Q: What does r2SCAN+rVV10 give for Ba-doped polar orthorhombic Hf0.5Zr0.5O2 (Pca2₁) with Ba on 3.12% of cation sites and charge-compensating vacancies on 1.56% of O sites (in-plane cell vectors of the polar phase's (001) plane scaled by -1% biaxial strain, own orientation of lowest energy, one special quasi-random Zr16Hf15BaO63 cell)?
A: The mean Bader charge on Ba atoms is 1.52 e, the mean Bader charge on Hf atoms is 2.72 e, the mean Bader charge on Zr atoms is 2.68 e and the mean Bader charge on O atoms is -1.35 e.